GaGeAsS [P3m1]; HSE06 + spin-orbit coupling; undoped carriers of each sign (900 K) 6.6e+15 per cm³
YCuMgTe3 [#11]; r2SCAN + spin-orbit coupling (remark: The undoped crystal's own electrons and holes change the coefficient by 10 μV/K or more up to 10¹⁸ per cm³ at 600 K and up to 10¹⁹ at 900 K, and the second set's often at heavier doping and lower temperature too. Those values hang on the gap, and on giving electrons and holes the same relaxation time. r2SCAN usually makes a gap too narrow. HSE06 gives these bands a gap of 0.88 eV); undoped carriers of each sign (300 K) 4.3e+14 per cm³; undoped carriers of each sign (600 K) 2.1e+17 per cm³; undoped carriers of each sign (900 K) 2.4e+18 per cm³
zinc-blende CdO; HSE06 + spin-orbit coupling; undoped carriers of each sign (600 K) 3.5e+15 per cm³; undoped carriers of each sign (900 K) 1.6e+17 per cm³
NbPtGa [#216]; HSE06 + spin-orbit coupling; undoped carriers of each sign (600 K) 5.3e+15 per cm³; undoped carriers of each sign (900 K) 2.5e+17 per cm³
InSbTe3 [#11]; r2SCAN + spin-orbit coupling (remark: The undoped crystal's own electrons and holes change the coefficient by 10 μV/K or more up to 10²⁰ per cm³ at 300 K, up to 10²¹ at 600 K and up to 10²¹ at 900 K, and the second set's often at heavier doping and lower temperature too. Those values, of which some even have their sign reversed, hang on the overlap, and on giving electrons and holes the same relaxation time. r2SCAN can close a real gap. HSE06 gives these bands no gap); undoped carriers of each sign (300 K) 6.3e+19 per cm³; undoped carriers of each sign (600 K) 1.2e+20 per cm³; undoped carriers of each sign (900 K) 2e+20 per cm³
Ag2Te2O7 [Imma]; r2SCAN + spin-orbit coupling (remark: The undoped crystal's own electrons and holes change the coefficient by 10 μV/K or more up to 10²¹ per cm³ at 300 K, up to 10²¹ at 600 K and up to 10²¹ at 900 K, and the second set's often at heavier doping and lower temperature too. Those values, of which some even have their sign reversed, hang on the overlap, and on giving electrons and holes the same relaxation time. r2SCAN can close a real gap. HSE06 gives these bands a gap of 0.65 eV; The holes are so heavy that they may hop rather than move in bands, which the calculation assumes); undoped carriers of each sign (300 K) 1.3e+20 per cm³; undoped carriers of each sign (600 K) 2.6e+20 per cm³; undoped carriers of each sign (900 K) 4e+20 per cm³
Fe3Al2Si3 [P-1]; r2SCAN + spin-orbit coupling (remark: The undoped crystal's own electrons and holes change the coefficient by 10 μV/K or more up to 10¹⁹ per cm³ at 600 K and up to 10²⁰ at 900 K, and the second set's often at heavier doping and lower temperature too. Those values hang on the gap, and on giving electrons and holes the same relaxation time. HSE06 gives these bands a gap of 1.00 eV); undoped carriers of each sign (300 K) 4e+16 per cm³; undoped carriers of each sign (600 K) 8.1e+18 per cm³; undoped carriers of each sign (900 K) 6.6e+19 per cm³
rock-salt GeSe [#225]; HSE06 + spin-orbit coupling; undoped carriers of each sign (300 K) 1.3e+17 per cm³; undoped carriers of each sign (600 K) 1.9e+18 per cm³; undoped carriers of each sign (900 K) 7.3e+18 per cm³